Computed values

rhombohedral AlLaO3, F replacing O paired with Mg replacing Al, in its lowest form at each charge by HSEsol (remark: rough, as the host's stress is far from linear; not checked against measurements) → rate of change with pressure of ET − EV for the (+1/0) level -5 meV/GPa, linear pressure coefficient of E_CBM − ε(+1/0) -6 meV/GPa